First-principles data

- Sn3Zr2S3Se7 (Cm), nanosheet, layer count 1: DFT (r2SCAN) computed smallest direct gap 0.904 eV